Calculated properties

At the hybrid DFT (HSE06) level, celestite (SrSO4) shows a theoretical band gap of 8.03 eV.

At the G0W0 with spin-orbit coupling level, α-BeI2 (Ibam) shows a theoretical band gap of 5.71 eV.

At the hybrid DFT (HSE06) level, Bi2AlSe2BrCl4 (P-1) shows a theoretical least direct gap of 2.33 eV.

According to r2SCAN, from the optical spectrum, Heusler LiAg2In (Fm-3m) has a plasma energy of the free electrons of 8.33 eV.